Calculated properties

## the transition state of the gas-phase reaction MoCp2 + SiH(OSiH3)3 → MoH(Si(OSiH3)3)Cp2, singlet path; second reactant: a molecular model of a hydride; surface modeled: silica
ωB97X-D3(BJ) results
remark: spin-contaminated
H-Si distance (breaking bond): 1.48 Å
H-Si Mayer bond order (breaking bond): 0.89
Mo-H distance (forming bond): 2.46 Å
Mo-H Mayer bond order (forming bond): 0.09
Mo-Si distance (forming bond): 3.59 Å
Mo-Si Mayer bond order (forming bond): 0.10